crystal  symmetry  case  method  remark  result  measured
Pt2Al3  P-3m1  -  DFT-PBE  -  lowest optical phonon at the zone centre (negative if imaginary) 103.8 cm⁻¹  -
BiHfKO<sub>6</sub>Ti  F-43m  -  DFT-r2SCAN  -  lowest optical phonon at the zone centre (negative if imaginary) -262.9 cm⁻¹  -
CoRuTa<sub>2</sub>  P4/mmm  -  DFT-PBEsol  not the ground state  lowest optical phonon at the zone centre (negative if imaginary) -37.14 cm⁻¹  -
Ga2AsBr  R3m  +0.5% biaxial strain in the (0001) plane  rev-vdW-DF2  -  lowest optical phonon at the zone centre (negative if imaginary) 36.20 cm⁻¹  -
quartz (silica)  P3<sub>2</sub>21  +2% strain applied along the [0001] axis  DFT-PBE  -  lowest optical phonon at the zone centre (negative if imaginary) 112.0 cm⁻¹; mean electronic relative permittivity 2.401; long-wavelength refractive index (mean over directions) 1.550; birefringence (extraordinary less ordinary index) 0.016  unstrained SiO2 (quartz, P3121): refractive index 1.544 (optical frequencies), size of the birefringence 0.00918 (single crystal, at 550 nm); unstrained SiO2 (α-quartz, P3121): electronic permittivity 2.4
OsPb  P2<sub>1</sub>3  -  DFT (LDA)  -  lowest optical phonon at the zone centre (negative if imaginary) 36.10 cm⁻¹  -
Cd<sub>2</sub>HgS<sub>2</sub>Se  Cm  -  Stillinger-Weber (force field)  -  lowest optical phonon at the zone centre (negative if imaginary) 79.79 cm⁻¹  -
LaPd<sub>3</sub>  Pm-3m  at the lattice parameters of ScPd<sub>3</sub>  DFT-PBE  -  lowest optical phonon at the zone centre (negative if imaginary) 136.5 cm⁻¹  -
iron(II) selenide  -  2D sheet, -0.8% in-plane biaxial strain  DFT-PBEsol  doubtful  lowest optical phonon at the zone centre (negative if imaginary) 145.2 cm⁻¹  -
BaBiIO<sub>2</sub>  Cmcm  -  DFT-PBEsol  -  lowest optical phonon at the zone centre (negative if imaginary) 55.48 cm⁻¹  -
carbon  -  2D sheet, +2.4% in-plane biaxial strain  SevenNet-0 (machine-learned potential)  -  lowest optical phonon at the zone centre (negative if imaginary) 850.2 cm⁻¹  -
Pb<sub>2</sub>SrV  I4/mmm  -  PET-OMat-S (machine-learned potential)  -  lowest optical phonon at the zone centre (negative if imaginary) -33.05 cm⁻¹  -
CdIn<sub>8</sub>Pt  C222  -  SevenNet-l3i5 (machine-learned potential)  -  lowest optical phonon at the zone centre (negative if imaginary) 23.35 cm⁻¹  -
tantalum disulfide  -  2D sheet, +3% in-plane biaxial strain  DFT-PBEsol  -  lowest optical phonon at the zone centre (negative if imaginary) 205.2 cm⁻¹  -
CoNiPd  P3m1  -  EAM (force field)  -  lowest optical phonon at the zone centre (negative if imaginary) 87.43 cm⁻¹  -
IrNi<sub>2</sub>PdSi<sub>4</sub>  Pm  -  PET-OMat-S (machine-learned potential)  -  lowest optical phonon at the zone centre (negative if imaginary) 114.4 cm⁻¹  -
ordered InP<sub>0.75</sub>Sb<sub>0.25</sub>  Amm2  -  GFN1-xTB (tight binding)  -  lowest optical phonon at the zone centre (negative if imaginary) -31.59 cm⁻¹  -
ClCuLaP  R3m  -  PET-MAD-S 1.6 (machine-learned potential)  -  lowest optical phonon at the zone centre (negative if imaginary) 40.72 cm⁻¹  -
C<sub>3</sub>Mo<sub>2</sub>W  P-6m2  under 9 GPa pressure  PET-OMAD-S (machine-learned potential)  -  lowest optical phonon at the zone centre (negative if imaginary) 161.0 cm⁻¹  -
ordered CuS<sub>0.8</sub>Se<sub>0.2</sub>  R3m  -  PET-MAD-S 1.6 (machine-learned potential)  -  lowest optical phonon at the zone centre (negative if imaginary) 40.79 cm⁻¹  -
MnMoP<sub>2</sub>  P-3m1  -  PET-OMat-S (machine-learned potential)  -  lowest optical phonon at the zone centre (negative if imaginary) 177.4 cm⁻¹  -
Cl<sub>5</sub>Mg<sub>4</sub>P  P-62m  -  optB88-vdW  -  lowest optical phonon at the zone centre (negative if imaginary) 69.67 cm⁻¹  -
Al<sub>2</sub>NP  P-4m2  under 2 GPa pressure  DFT-PBE  -  lowest optical phonon at the zone centre (negative if imaginary) 211.9 cm⁻¹  -
Al<sub>2</sub>BaHfO<sub>6</sub>  P4/mmm  under 10 GPa pressure  DFT-PBEsol  -  lowest optical phonon at the zone centre (negative if imaginary) -210.2 cm⁻¹  -